{"compound": "cubic aluminum phosphide", "system": "+1.6% biaxial strain in the (111) plane, other dimensions held", "method": "DFT-PBE", "hole mass (harmonic mean over directions) [m_e]": 0.344, "energy relative to the unstrained cell [meV/atom]": 6.498, "mean in-plane stress, positive in tension [GPa]": 3.078}
{"compound": "Mo3 S4 Se4 W1", "space_group": "Pm, monoclinic", "system": "+2% biaxial strain in the (001) plane", "method": "SCAN", "hole mass (harmonic mean over directions) [m_e]": 0.783}
{"compound": "Hf1 Mg4 O8 Si1", "space_group": "C2/m, monoclinic", "system": "at 4 GPa", "method": "DFT (r2SCAN)", "remark": "doubtful", "hole mass (harmonic mean over directions) [m_e]": 3.225}
{"compound": "Al5P4As", "space_group": "Imm2", "system": "-1% uniaxial strain along [100]", "method": "DFT-PBEsol", "hole mass (harmonic mean over directions) [m_e]": 0.425, "energy relative to the unstrained cell [meV/atom]": 0.816, "uniaxial stress, positive in tension [GPa]": -1.218}
{"compound": "8H-silicon carbide", "experiment": "SiC (6H, P63mc): hole mass 1 m_e (single overall value)", "method": "DFT-PBE", "hole mass (harmonic mean over directions) [m_e]": 0.621}
{"compound": "Br1 Cl1 N2 Th2", "space_group": "P2_1/m, monoclinic", "system": "+3% biaxial strain in the (001) plane, other dimensions held", "method": "r²SCAN+rVV10", "remark": "doubtful", "hole mass (harmonic mean over directions) [m_e]": 1.137}
{"compound": "cubic aluminum arsenide", "system": "+1% biaxial strain in the (001) plane", "method": "DFT-PBE", "hole mass (harmonic mean over directions) [m_e]": 0.216, "energy relative to the unstrained cell [meV/atom]": 1.499, "mean in-plane stress, positive in tension [GPa]": 1.033}
{"compound": "Al1 Ga4 P5", "space_group": "R3m, rhombohedral", "system": "+2.25% shear strain between [11-20] and [1-100]", "method": "DFT-PBEsol", "hole mass (harmonic mean over directions) [m_e]": 0.240, "energy relative to the unstrained cell [meV/atom]": 1.787, "shear stress [GPa]": 1.262}
{"compound": "Nb1 O5 Ta1", "space_group": "P2/m, monoclinic", "system": "-2.4% biaxial strain in the (001) plane", "method": "DFT (r2SCAN)", "remark": "doubtful", "hole mass (harmonic mean over directions) [m_e]": 3.611}
{"compound": "sodium hexafluoroscandate (Na3ScF6)", "space_group": "Fm-3m, cubic", "system": "on the lattice of Na3AlF6", "method": "DFT (r2SCAN)", "remark": "doubtful: a control may not isolate what it is meant to, or may not be quite as described", "hole mass (harmonic mean over directions) [m_e]": 3.032}
{"compound": "Ge1 N4 Si1 Sn1", "space_group": "Pm, monoclinic", "system": "-3.6% biaxial strain in the (100) plane, other dimensions held", "method": "DFT-PBEsol", "remark": "doubtful", "hole mass (harmonic mean over directions) [m_e]": 2.300}
{"compound": "CsRbAgSbCl6", "space_group": "F-43m", "method": "DFT-PBEsol", "hole mass (harmonic mean over directions) [m_e]": 0.359}
{"compound": "Bi1 Li1 O6 Ti2", "space_group": "R3, rhombohedral", "system": "-1.5% biaxial strain in the (0001) plane", "method": "DFT-PBE", "hole mass (harmonic mean over directions) [m_e]": 1.902}
{"compound": "O8 Si3 Sn1", "space_group": "C2, monoclinic", "method": "LAK", "remark": "doubtful", "hole mass (harmonic mean over directions) [m_e]": 4.211}
{"compound": "Mo1 Te8 W3", "space_group": "P-6m2, hexagonal", "system": "+2.4% uniaxial strain along [11-20]", "method": "rev-vdW-DF2", "hole mass (harmonic mean over directions) [m_e]": 1.306, "energy relative to the unstrained cell [meV/atom]": 5.153, "uniaxial stress, positive in tension [GPa]": 2.665}
{"compound": "Ge5SiN8", "space_group": "R-3m", "system": "-3.6% uniaxial strain along [1-100]", "method": "DFT-PBEsol", "remark": "doubtful", "hole mass (harmonic mean over directions) [m_e]": 0.782}
{"compound": "Na3 Nb1 O8", "space_group": "I-42m, tetragonal", "method": "r²SCAN+D3(BJ)", "remark": "doubtful", "hole mass (harmonic mean over directions) [m_e]": 4.863}
{"compound": "Sn2GeS5Se", "system": "sheet", "method": "DFT-PBE", "hole mass (harmonic mean over directions) [m_e]": 0.439}
{"compound": "zircon-type ZrSiO4", "system": "+1% biaxial strain in the (100) plane", "method": "DFT (r2SCAN)", "hole mass (harmonic mean over directions) [m_e]": 2.318, "energy relative to the unstrained cell [meV/atom]": 3.348, "mean in-plane stress, positive in tension [GPa]": 5.197}
{"compound": "InGa3Se4", "space_group": "P3m1", "method": "revTPSS", "hole mass (harmonic mean over directions) [m_e]": 0.195}
{"compound": "In2 Se1 Te1", "space_group": "P3m1, trigonal", "method": "r²SCAN+D3(BJ)", "hole mass (harmonic mean over directions) [m_e]": 0.170}
{"compound": "wurtzite cadmium selenide", "system": "-1.2% biaxial strain in the (0001) plane", "experiment": "unstrained CdSe (P63mc): hole mass 0.6 m_e", "method": "DFT-PBE", "hole mass (harmonic mean over directions) [m_e]": 0.174, "energy relative to the unstrained cell [meV/atom]": 2.398, "mean in-plane stress, positive in tension [GPa]": -0.943}
{"compound": "BaPbZr2O6", "space_group": "Amm2", "system": "at 9 GPa", "method": "DFT-PBE", "hole mass (harmonic mean over directions) [m_e]": 1.599}
{"compound": "O4 Si1 Sn1", "space_group": "F-43m, cubic", "system": "at 0.5 GPa", "method": "RPBE", "remark": "doubtful", "hole mass (harmonic mean over directions) [m_e]": 2.595}